1. hcp elemental rhodium, at 12 GPa: PBEsol+SOC (remark: doubtful) average electron speed at the Fermi level 3.976 10⁵ m/s
2. Al3Ag (Pmmm), on the lattice of NiAl3: DFT (PBEsol) (remark: doubtful: two programs disagree under PBEsol) average electron speed at the Fermi level 10.04 10⁵ m/s
3. AlCuW2 (Pmmm): DFT (PBEsol) (remark: doubtful) average electron speed at the Fermi level 4.356 10⁵ m/s
4. SnPtPd2 (P4/mmm), -3% biaxial strain in the (001) plane: vdW-DF2 average electron speed at the Fermi level 2.282 10⁵ m/s, strain-induced change in total energy 17.26 meV/atom, average in-plane stress (tensile positive) -5.274 GPa
5. LaBr2 (lanthanum(II) bromide) (R3m), +2.4% biaxial strain in the (0001) plane, other dimensions held: optB88-vdW average electron speed at the Fermi level 0.897 10⁵ m/s, strain-induced change in total energy 6.743 meV/atom, average in-plane stress (tensile positive) 1.337 GPa
6. YNa2Ba (P4/mmm): r2SCAN meta-GGA (remark: doubtful) average electron speed at the Fermi level 2.299 10⁵ m/s
7. CV2 (P-3m1), +3% uniaxial strain along [0001]: HSE12 (remark: doubtful) average electron speed at the Fermi level 2.754 10⁵ m/s
8. AgPd3 (Pm-3m): vdW-DF2 (remark: doubtful) average electron speed at the Fermi level 2.634 10⁵ m/s